Simulation summary

- SrTaO3 (I4/mcm): PBEsol heat of formation -2.94 eV/atom
- SnTa2TiS8 (P2/m): rVV10 lowest zone-centre optic mode frequency (negative when imaginary) 23.06 cm⁻¹
- HgMgSeTe (Pmn21): PBEsol S-wave velocity of the polycrystalline material 1.531 km/s, ΘD (elastic) 164.4 K
- Mg2HgZnTe4 (Pm): r2SCAN atomic volume 32.8 Å^3/atom
- Fe (Fm-3m), +1% uniaxial deformation along [111]: LDA computed band gap Eg 0.00 eV; vs experiment: unstrained Fe (Im-3m): band gap 0 eV (a metal, no gap)
- CdLi2SiS2Se2 (Fmm2): PBEsol atomic volume 21.8 Å^3/atom
- HfFeNaTe4 (Cm): HSE06 computed band gap Eg 0.00 eV
- Fe3As (Pm-3n): optB88-vdW bulk modulus K 158 GPa
- SnSiO4 (Cmmm): HSE06 computed direct gap Eg,dir 4.251 eV, G_Hill 143.5 GPa, VRH Young's modulus 364.4 GPa, Poisson's ratio (Voigt–Reuss–Hill average) 0.270, vL (polycrystal) 8.742 km/s, S-wave velocity of the polycrystalline material 4.907 km/s
- LuSb2O4Cl (P4/mmm): PBEsol (remark: without LO-TO splitting) highest Γ-point phonon frequency 557 cm⁻¹
- WPdNi6 (P4/mmm): LDA (VWN) DOS within ~0.2 eV of EF 0.839 states/eV per atom
- PdSi4 (Ccce): MACE-MPA-0 (machine-learned potential) (remark: doubtful: it relaxed to a cell whose proportions differ from the given one's by over 8%) heat of formation 0.01 eV/atom
- B2 RhMn: PBEsol magnetic moment per atom 2.02 Bohr magnetons per atom
- Al3Fe5 (Immm): PET-OMat-S (machine-learned potential) ΘD (elastic) 525.8 K
- HfPt2Se5Te (P3m1), +1.5% biaxial strain in the (0001) plane: LDA DOS within ~0.2 eV of EF 0.193 states/eV per atom
- Pd6LaAs (P4/mmm): MACE-MPA-0 (machine-learned potential) atomic volume 17.3 Å^3/atom